First-principles data

Formula & Case & Theory & Remark & ETS relative to the gas-phase reactant [eV] \\
\hline
the reaction N2H4* → 2 NH2* on Ru(0001) precovered with 1.9 chd per nm² & 1.59 nm² cell, chd: 1,3-cyclohexadiene & rev-vdW-DF2 & this method missed its lab check on clean surfaces' barriers; any barrier to entering the layer is left out & -0.99 \\